Calculated properties

r2SCAN meta-GGA run on CaCo2Si2 (space group I4/mmm) finished: percentage lattice strain Δa/a at 1% volume dilatation = 0.24, percentage change in lattice constant c for a volume change of 1% = 0.51
r2SCAN meta-GGA run on Gd2IrO6 (space group P212121), at 300 K finished: lattice thermal conductivity along the a axis within a single 100 nm grain = 2.4 W/m·K, intragrain lattice thermal conductivity along b for a grain size of 100 nm = 2.4 W/m·K, intragrain lattice thermal conductivity along c for a grain size of 100 nm = 2.1 W/m·K
r2SCAN meta-GGA run on YScO2Se (space group P21/m), at 300 K finished: v_median of heat carriers along the axis of largest κ = 2.1 km s⁻¹, median lifetime of the phonons responsible for heat conduction along the easiest heat-flow direction = 6.4 ps
r2SCAN meta-GGA run on pseudobrookite-type Sc2TiO5, temp. 300 K finished: 100 × F_cubic/F_harmonic at classical thermal displacements = 14, % of heat-carrying phonon scattering from 4ph processes = 8, tunnelling contribution as a percentage of thermal conductivity = 8
r2SCAN+U run on BaCr2O4 (space group Pmmn) (remark: without LO-TO splitting) finished: highest optical phonon frequency at Γ = 653 1/cm
r2SCAN and r2SCAN+rVV10 run on MgBeTe2 (space group I-42d) (remark: signs depend on the cell's orientation) finished: linear EO (Pockels) coefficient r63 = -0.65 pm/V, linear EO (Pockels) coefficient r41 = -0.49 pm/V
r2SCAN meta-GGA run on Nb2Co2AlBi (space group I-42d) finished: F_vib including zero-point energy at 50 K = 39 meV atom⁻¹, F_vib including zero-point energy at 100 K = 36 meV atom⁻¹, F_vib including zero-point energy at 200 K = 22 meV atom⁻¹, F_vib including zero-point energy at 298 K = -2 meV atom⁻¹, F_vib including zero-point energy at 600 K = -118 meV atom⁻¹, F_vib including zero-point energy at 1000 K = -331 meV atom⁻¹
r2SCAN with spin–orbit coupling run on ordered Ge0.4375Si0.5625 (space group Pm) (remark: The undoped crystal's own electrons and holes change the coefficient by 10 μV/K or more up to 10¹⁸ per cm³ at 600 K and up to 10¹⁹ at 900 K, and the second set's often at heavier doping and lower temperature too. Those values hang on the gap, and on giving electrons and holes the same relaxation time. r2SCAN usually makes a gap too narrow. HSE06 gives these bands a gap of 0.95 eV) finished: thermoelectric power of the undoped crystal at room temperature with density-of-states scattering = 396 uV/K, thermoelectric power of the undoped crystal at 600 K with density-of-states scattering = 155 uV/K, thermoelectric power of the undoped crystal at 900 K with density-of-states scattering = 110 uV/K